DFT results

1. hydroxylated rutile SnO2 (110) surface with terminal and bridging OH densities of 4.7 and 4.7 nm⁻² respectively, reaction O-H* + Sn(OMe)4 → O-Sn(OMe)3* + MeOH (first ligand exchange), slab model with a 1.29 nm² lateral cell: r2SCAN+rVV10 (remark: not checked against measurements; sensitive to the slab's thickness) best-site reaction energy including product desorption, from separated reactants to separated products (best of the sites found) -1.21 eV
2. bond scission in adsorbed CH2CCHC(CH2)OH yielding CH2CCHC(CH2)O* + H* on the Ni/Si termination of NiSi(010) (Miller indices for b < a < c): optB88-vdW//rev-vdW-DF2 (remark: not checked against measurements) energy change of the surface reaction, each species adsorbed on its own -0.77 eV
3. the reaction CH2CHC* → CHCHC* + H* on Si-terminated Mo5Si3(110): RPBE//rev-vdW-DF2 (remark: not checked against measurements) energy change of the surface reaction, each species adsorbed on its own 0.28 eV
4. reaction Al(CH3)* → Al* + CH3* on Al/Cu-terminated η2-CuAl(001) (axes b < c < a): rev-vdW-DF2 (remark: this method puts whole depositions too far uphill) energy change of the surface reaction, each species adsorbed on its own -0.15 eV
5. MoO2I2* → MoO2I* + I* on the Mo/Si-terminated (110) surface of tetragonal MoSi2: r2SCAN+rVV10//rev-vdW-DF2 (remark: this method puts whole depositions too far uphill) energy change of the surface reaction, each species adsorbed on its own 0.12 eV
6. dissociation of adsorbed NiI2 into NiI* and I* on Al-terminated NiAl(100): r2SCAN+rVV10//rev-vdW-DF2 (remark: this method puts whole depositions too far uphill) energy change of the surface reaction, each species adsorbed on its own -0.12 eV
7. reaction ZrF4* + AlCl2* → AlCl2F* + ZrF3* on Al-terminated D023-ZrAl3(110): rev-vdW-DF2 (remark: this method puts whole depositions too far uphill) energy change of the surface reaction, each species adsorbed on its own 0.46 eV
8. fluorinated bixbyite In2O3(111), F areal density 3.4 × 10¹⁴ cm⁻², ligand transfer F* + SnCl4 → Cl* + SnFCl3, which hands Cl to a top In atom (originally bonded to 3 O and 3 F), periodic surface cell, 1.78 nm² in area: RPBE//r2SCAN+rVV10 (remark: not checked against measurements) reaction energy ΔE = E(separated products) − E(separated reactants) 0.12 eV, reaction energy from the separated reactants to the adsorbed products, before desorption 0.20 eV, desorption energy of the product molecule -0.09 eV
9. clean AlN(0001)-2×2 with Al adatoms, reaction AlCl3(g) → AlCl2* + Cl* (dissociative adsorption; AlCl2 goes to the Al adatom and Cl to the Al rest atom) at an adatom and the nearest rest atom (bare Al and bare Al), 1.00 nm² cell: RPBE//r2SCAN+rVV10 (remark: not checked against measurements; one fragment hasn't reached its own site; other bonds change too) reaction energy relative to the separated reactants -1.98 eV
10. formation of Hacac* and Mo(acac)* from Mo(acac)2* and H* on Mo(111), Hacac: acetylacetone (enol), acac: acetylacetonate: r2SCAN+rVV10//rev-vdW-DF2 (remark: this method puts whole depositions too far uphill) energy change of the surface reaction, each species adsorbed on its own 0.95 eV
11. surface step SiH3CH3* → CH3* + SiH3* on Si-terminated C54-TiSi2(111) with a preadsorbed I coverage of 5.9 nm⁻², slab area 1.36 × 10⁻¹⁴ cm² per cell: r2SCAN+rVV10//rev-vdW-DF2 (remark: not checked against measurements; the surface itself rearranges; the layer has a lower arrangement that the search missed) energy change of the surface reaction, each species adsorbed on its own 0.17 eV
12. Br-covered Ni(111) (1.2 Br atoms per nm² on the terrace), etch step *NiBr + *Br → NiBr2(g) (the Ni is an adatom, and takes Br from the terrace), periodic surface cell, 0.83 nm² in area: r2SCAN+rVV10 (remark: not checked against measurements; the open-shell product is less sure) ΔE_rxn including desorption of the products 3.39 eV, desorption energy of the product molecule 3.49 eV